Computed values

* gas-phase silylation MoH2Cp2 + SiH4 → MoH2(SiH3)Cp + CpH: transition-state theory with Eckart tunneling on PW6B95-D3(BJ)//ωB97X-D3(BJ) (remark: not checked against measurements; part of the path wasn't followed, so the barrier may be higher; needs a change of spin, so may be far slower) decadic logarithm of the infinite-pressure rate coefficient in cm³ s⁻¹ molecule⁻¹ for the singlet route at 100 °C -42.7, decadic logarithm of the infinite-pressure rate coefficient in cm³ s⁻¹ molecule⁻¹ for the singlet route at 200 °C -34.8, decadic logarithm of the infinite-pressure rate coefficient in cm³ s⁻¹ molecule⁻¹ for the singlet route at 300 °C -29.7, decadic logarithm of the infinite-pressure rate coefficient in cm³ s⁻¹ molecule⁻¹ for the singlet route at 400 °C -26.5
* insertion SiH₂(CH₃)₂(g) + SiH₂(g) → CH₃SiH(CH₃)SiH₃(g): transition-state theory with Eckart tunneling on CCSD(T)//ωB97X-D3(BJ) (remark: the same calculation in ωB97M-V missed its lab check on rates; in ωB97M-V at 300 °C it's limited by collisions, so only an upper bound; a lower saddle may exist; overstated, as the saddle lies below the reactants; may be far slower at low pressure) log10 of the bimolecular rate constant in cm³/(molecule·s) at 100 °C (high-pressure limit) -9.3, log10 of the bimolecular rate constant in cm³/(molecule·s) at 200 °C (high-pressure limit) -9.3, log10 of the bimolecular rate constant in cm³/(molecule·s) at 300 °C (high-pressure limit) -9.4, log10 of the bimolecular rate constant in cm³/(molecule·s) at 400 °C (high-pressure limit) -9.7
* AlCl₃ + HCOOH → Al(HCOO)Cl₂ + HCl (gas-phase protonolysis): transition-state theory with Eckart tunneling on CCSD(T)//ωB97X-D3(BJ) (remark: the same calculation in ωB97M-V missed its lab check on rates; overstated, as the saddle lies below the reactants) log10 of the bimolecular rate constant in cm³/(molecule·s) at 100 °C (high-pressure limit) -10.7, log10 of the bimolecular rate constant in cm³/(molecule·s) at 200 °C (high-pressure limit) -11.3, log10 of the bimolecular rate constant in cm³/(molecule·s) at 300 °C (high-pressure limit) -11.7, log10 of the bimolecular rate constant in cm³/(molecule·s) at 400 °C (high-pressure limit) -11.9
* oxidative addition IrH(CO)₃(g) + NH₃(g) → IrH₂(NH₂)(CO)₃(g): transition-state theory with Eckart tunneling on CCSD(T)//ωB97X-D3(BJ) (remark: the same calculation in ωB97M-V missed its lab check on rates; may be far slower at low pressure; its basis overbinds saddles with such heavy atoms, so the barrier is probably too low) log10 of the bimolecular rate constant in cm³/(molecule·s) at 100 °C (high-pressure limit) -30.4, log10 of the bimolecular rate constant in cm³/(molecule·s) at 200 °C (high-pressure limit) -26.9, log10 of the bimolecular rate constant in cm³/(molecule·s) at 300 °C (high-pressure limit) -24.5, log10 of the bimolecular rate constant in cm³/(molecule·s) at 400 °C (high-pressure limit) -22.8
* gas-phase formation of MoCl₃I and SiH₂ClI from MoCl₄ and SiH₂I₂ via ligand exchange: transition-state theory with Eckart tunneling on PBE0-D3(BJ)//ωB97X-D3(BJ) (remark: not checked against measurements) log10 of the bimolecular rate constant in cm³/(molecule·s) at 100 °C (high-pressure limit) -22.5, log10 of the bimolecular rate constant in cm³/(molecule·s) at 200 °C (high-pressure limit) -20.9, log10 of the bimolecular rate constant in cm³/(molecule·s) at 300 °C (high-pressure limit) -19.8, log10 of the bimolecular rate constant in cm³/(molecule·s) at 400 °C (high-pressure limit) -19.0
* conversion of CuCl(g) and SiH₃(g) into Cu(g) and SiH₃Cl(g) via abstraction: transition-state theory with Eckart tunneling on r2SCAN-D4//ωB97X-D3(BJ) (remark: not checked against measurements; in ωB97M-V at 300 °C it's limited by collisions, so only an upper bound; overstated, as the saddle lies below the reactants) log10 of the bimolecular rate constant in cm³/(molecule·s) at 100 °C (high-pressure limit) -9.3, log10 of the bimolecular rate constant in cm³/(molecule·s) at 200 °C (high-pressure limit) -9.3, log10 of the bimolecular rate constant in cm³/(molecule·s) at 300 °C (high-pressure limit) -9.3, log10 of the bimolecular rate constant in cm³/(molecule·s) at 400 °C (high-pressure limit) -9.2
* the gas-phase protolysis RuCl4 + CH3OH → Ru(CH3O)Cl3 + HCl: transition-state theory with Eckart tunneling on PW6B95-D3(BJ)//ωB97X-D3(BJ) (remark: the same calculation in ωB97M-V missed its lab check on rates; a ground state's spin is unsure) log10 of the bimolecular rate constant in cm³/(molecule·s) at 100 °C (high-pressure limit) -17.4, log10 of the bimolecular rate constant in cm³/(molecule·s) at 200 °C (high-pressure limit) -16.6, log10 of the bimolecular rate constant in cm³/(molecule·s) at 300 °C (high-pressure limit) -16.0, log10 of the bimolecular rate constant in cm³/(molecule·s) at 400 °C (high-pressure limit) -15.6
* gas-phase silylation Mo(CH2CHCH2)Cp(CO)2 + SiH4 → Mo(SiH3)Cp(CO)2 + CH3CHCH2: transition-state theory with Eckart tunneling on PBE0-D3(BJ)//ωB97X-D3(BJ) (remark: not checked against measurements; part of the path wasn't followed, so the barrier may be higher) log10 of the bimolecular rate constant in cm³/(molecule·s) at 100 °C (high-pressure limit) -27.6, log10 of the bimolecular rate constant in cm³/(molecule·s) at 200 °C (high-pressure limit) -24.4, log10 of the bimolecular rate constant in cm³/(molecule·s) at 300 °C (high-pressure limit) -22.4, log10 of the bimolecular rate constant in cm³/(molecule·s) at 400 °C (high-pressure limit) -20.9
* the gas-phase reaction Ru(C2H5)Cp(CO) + HOSiH2OSiH2OH → RuH(OSiH2OSiH2OH)(C2H5)Cp(CO), second reactant: a molecular model of a pair of neighbouring silanols; surface modeled: silica: transition-state theory with Eckart tunneling on PW6B95-D3(BJ)//ωB97X-D3(BJ) (remark: not checked against measurements; a proton relay through the neighboring OH wasn't searched, and can be far lower) log10 of the bimolecular rate constant in cm³/(molecule·s) at 100 °C (high-pressure limit) -27.0, log10 of the bimolecular rate constant in cm³/(molecule·s) at 200 °C (high-pressure limit) -24.9, log10 of the bimolecular rate constant in cm³/(molecule·s) at 300 °C (high-pressure limit) -23.5, log10 of the bimolecular rate constant in cm³/(molecule·s) at 400 °C (high-pressure limit) -22.5
* gas-phase reaction HfCpCl3 + Si(NH2)(OSiH3)3 → Hf(NHSi(OSiH3)3)Cl3 + CpH, second reactant: a molecular model of an amino group on oxide; surface modeled: silicon oxynitride: transition-state theory with Eckart tunneling on ωB97M-V//ωB97X-D3(BJ) (remark: not checked against measurements; another of the model's groups binds in the highest saddle, which may lie too low) log10 of the bimolecular rate constant in cm³/(molecule·s) at 100 °C (high-pressure limit) -29.9, log10 of the bimolecular rate constant in cm³/(molecule·s) at 200 °C (high-pressure limit) -27.6, log10 of the bimolecular rate constant in cm³/(molecule·s) at 300 °C (high-pressure limit) -26.0, log10 of the bimolecular rate constant in cm³/(molecule·s) at 400 °C (high-pressure limit) -24.8
* reaction of Al(CH₃)₂Cl with SiH₂Cl₂ to form Al(SiHCl₂)(CH₃)Cl and CH₄ in the gas phase: transition-state theory with Eckart tunneling on PW6B95-D3(BJ)//ωB97X-D3(BJ) (remark: not checked against measurements) log10 of the bimolecular rate constant in cm³/(molecule·s) at 100 °C (high-pressure limit) -32.8, log10 of the bimolecular rate constant in cm³/(molecule·s) at 200 °C (high-pressure limit) -29.1, log10 of the bimolecular rate constant in cm³/(molecule·s) at 300 °C (high-pressure limit) -26.6, log10 of the bimolecular rate constant in cm³/(molecule·s) at 400 °C (high-pressure limit) -24.8
* the gas-phase protolysis SiH3N(CH3)2 + HI → SiH2IN(CH3)2 + H2: transition-state theory with Eckart tunneling on CCSD(T)//ωB97X-D3(BJ) (remark: the same calculation in ωB97M-V missed its lab check on rates; its basis overbinds saddles with such heavy atoms, so the barrier is probably too low) log10 of the bimolecular rate constant in cm³/(molecule·s) at 100 °C (high-pressure limit) -29.6, log10 of the bimolecular rate constant in cm³/(molecule·s) at 200 °C (high-pressure limit) -26.2, log10 of the bimolecular rate constant in cm³/(molecule·s) at 300 °C (high-pressure limit) -23.9, log10 of the bimolecular rate constant in cm³/(molecule·s) at 400 °C (high-pressure limit) -22.3